Simulation summary

β-Si3N4 (space group P63/m), Zn on Si's site, charge -2, atom: Si with 4 N at 1.65 to 1.75 Å, 2.9 Å from the defect by DFT-r2SCAN → QTAIM atomic charge of Si in the ground state 3.11 e, change in Si Bader charge relative to the perfect crystal 0.00 e
hydroxylated monoclinic HfO2(-111), with 2.3 terminal OH and 2.3 bridging OH per nm², Si atom (in C4H12NSi; bonded to N and 2 C, and to O of the surface) of the adsorbed product of the step O-H* + SiMe2(NMe2)2 → O-SiMe2(NMe2)* + HNMe2, coverage 0.76 per nm² by r2SCAN on r2SCAN+rVV10 geometries (remark: the product may have lower forms) → Q_Bader of Si (ground state) 2.96 e, Bader charge on core-ionised Si, counting the hole's positive charge 2.46 e, gain in QTAIM electron population of the adsorbate due to the core hole (exaggerates the charge transfer) 0.30
amorphous SiO2 bearing 4.1 OH groups per square nanometer, Si atom (in a molecule with no bond to the surface; bonded to O and 3 C) of intact adsorbed SiMe3(OMe), coverage 0.69 per nm² by r2SCAN on r2SCAN+rVV10 geometries (remark: one small patch, and a learned potential made the glass; the surface is metastable, as it has a lower form) → Q_Bader of Si (ground state) 2.89 e, Bader charge on core-ionised Si, counting the hole's positive charge 2.17 e, gain in QTAIM electron population of the adsorbate due to the core hole (exaggerates the charge transfer) 0.06
4H-silicon carbide (space group P63mc, #186), silicon interstitial (Si(i)), 4H polytype, charge +4 by DFT-r2SCAN → Bader charge on a single Si atom at 0.0 Å from the defect centre 2.90 e, average partial charge from Bader analysis of 4 carbon atoms 1.8 Å away from the defect center -2.85 e, average partial charge from Bader analysis of 6 silicon atoms 2.4 Å away from the defect center 2.71 e, average partial charge from Bader analysis of 5 carbon atoms 3.6 Å away from the defect center -2.73 e
bare, unpassivated NiSi(010) (space group No. 62, Pnma setting, b shortest), surface Si atom (bonded to 4 Ni and Si, and to O of the adsorbate; level with the adsorbate-free surface's top heavy atom) beside intact adsorbed iPrOH, coverage 0.89 per nm² by r2SCAN on r2SCAN+rVV10 geometries (remark: the thin slab distorts; the surface is metastable, as it has a lower form) → Q_Bader of Si (ground state) 0.77 e, Bader charge on core-ionised Si, counting the hole's positive charge 0.07 e
pristine p(2×2)-reconstructed Si(100) with buckled dimers, Si atom (in C4H13N2Si; bonded to H and 2 N, and to Si of the surface) of reacted SiH(NMe2)3 (split into C4H13N2Si (on Si) and C2H6N (on Si)), coverage 0.85 per nm² by r2SCAN on r2SCAN+rVV10 geometries (remark: other products may be lower) → Q_Bader of Si (ground state) 1.85 e, Bader charge on core-ionised Si, counting the hole's positive charge 1.35 e, gain in QTAIM electron population of the adsorbate due to the core hole (exaggerates the charge transfer) 0.63
H/Si0.5Ge0.5(100)-(2×1) with two H per dimer, one on each atom, surface Si atom (bonded to H, Si and Ge, and to C of the adsorbate; 0.1 Å below the adsorbate-free surface's top heavy atom) beside intact adsorbed 1,3-dimethylimidazol-2-ylidene, coverage 0.82 per nm² by r2SCAN on r2SCAN+rVV10 geometries (remark: one random arrangement of the alloy; at best metastable, as a reacted form is lower; a bond of the surface opens) → Q_Bader of Si (ground state) 1.21 e, Bader charge on core-ionised Si, counting the hole's positive charge 0.34 e
Al(111) (clean surface), Si atom (in C3H9Si; bonded to 3 C, and to Al of the surface) of the adsorbed product of the step SiMe3(NMe2) → SiMe3* + NMe2*, coverage 0.91 per nm² by r2SCAN on r2SCAN+rVV10 geometries (remark: the product may have lower forms) → Q_Bader of Si (ground state) 1.66 e, Bader charge on core-ionised Si, counting the hole's positive charge 0.98 e, gain in QTAIM electron population of the adsorbate due to the core hole (exaggerates the charge transfer) 0.67